Calculated properties

WZn2O4 (C2/c) by AMSET without the carriers' screening of phonons (r2SCAN's bands fitted to HSE06's, with spin-orbit coupling) → POP share of the total hole scattering rate at 600 K (pure crystal) 98 %, ratio of the maximum p-type power factor along the best axis to the worst-axis power factor at the same carrier concentration (AMSET, 600 K) 2.8, p-type PF_max (AMSET, best axis, 600 K) 6.7 μW/(cm K²), electrical conductivity σ computed with AMSET for 10¹⁹ cm⁻³ hole doping at 600 K 14 S/cm, hole drift mobility μ computed using AMSET at a carrier density of 10¹⁹ cm⁻³ and 600 K 9 cm2/V·s
kesterite SnZnAg2Te4, temperature: 600, bands: hse06, carriers: holes, doping: 19 by AMSET without the carriers' screening of phonons (r2SCAN's bands fitted to HSE06's, with spin-orbit coupling) → POP share of the total hole scattering rate at 600 K (pure crystal) 88 %, intrinsic hole–polar-phonon scattering rate at 600 K 47.7 per ps, S (AMSET, p = 10¹⁹ cm⁻³, T = 600 K) 349 μV/K